{"compound": "C₂₂H₂₈CoN₂O₁₀", "space_group": "P1̄, triclinic", "method": "r2SCAN+rVV10", "electron band mass [m_0]": 8.20}
{"compound": "RbLiAl₂Cl₈", "space_group": "R3̄, rhombohedral", "method": "r2SCAN+rVV10", "electron band mass [m_0]": 0.44}
{"compound": "K₄V₂O₅S₂", "space_group": "C2/m, monoclinic", "method": "r2SCAN", "electron band mass [m_0]": 2.30}
{"compound": "Ca5PbBr12", "space_group": "C2/m", "method": "r2SCAN+rVV10", "electron band mass [m_0]": 1.50}
{"compound": "Mo5O14", "space_group": "P-1", "method": "r2SCAN+U", "electron band mass [m_0]": 1.50}
{"compound": "Mn₆OF₁₁", "space_group": "Cm, monoclinic", "method": "r2SCAN+U", "electron band mass [m_0]": 2.50}
{"compound": "C₆H₈AgN₃O₂", "space_group": "P2₁, monoclinic", "method": "r2SCAN+rVV10", "electron band mass [m_0]": 3.30}
{"compound": "LaTiVO₆", "space_group": "P3, trigonal", "method": "r2SCAN", "electron band mass [m_0]": 18.00}